DFT results

[r2SCAN] HfInGa2 [P4/mmm]: crystal density = 9.63 g cm⁻³, energy above the lowest-energy combination of other phases = 97 meV atom⁻¹, cohesive energy per atom = 3.89 eV atom⁻¹, density of states at the Fermi energy = 0.35 per eV per atom
[r2SCAN] Hf2 Mo2 N1 [R-3m]: crystal density = 11.91 g cm⁻³, energy above the lowest-energy combination of other phases = 329 meV atom⁻¹, cohesive energy per atom = 6.30 eV atom⁻¹, density of states at the Fermi energy = 0.65 per eV per atom
[r2SCAN] C3 Fe1 Ti4 [Pmma]: crystal density = 5.05 g cm⁻³, energy above the lowest-energy combination of other phases = 131 meV atom⁻¹, cohesive energy per atom = 6.49 eV atom⁻¹, density of states at the Fermi energy = 0.36 per eV per atom
[r2SCAN] In1 Mn1 Si1 [P-1]: crystal density = 6.37 g cm⁻³, cohesive energy per atom = 3.58 eV atom⁻¹, density of states at the Fermi energy = 0.39 per eV per atom
[r²SCAN+rVV10] C4 I5 K4 Pt2 Rb5 [C2/m]: crystal density = 3.75 g cm⁻³, cohesive energy per atom = 3.80 eV atom⁻¹
[r2SCAN] Al8 Ga7 Sc16 Zn1 [Fm-3m]: crystal density = 4.08 g cm⁻³, energy above the lowest-energy combination of other phases = 55 meV atom⁻¹, cohesive energy per atom = 4.10 eV atom⁻¹, density of states at the Fermi energy = 0.40 per eV per atom
[r2SCAN] Al4 C2 Ge1 [C2/m]: crystal density = 3.15 g cm⁻³, energy above the lowest-energy combination of other phases = 173 meV atom⁻¹, cohesive energy per atom = 4.76 eV atom⁻¹
[r2SCAN] Ag2 O5 Pt1 Zr1 [Pnma]: crystal density = 8.24 g cm⁻³, energy above the lowest-energy combination of other phases = -6 meV atom⁻¹, cohesive energy per atom = 5.00 eV atom⁻¹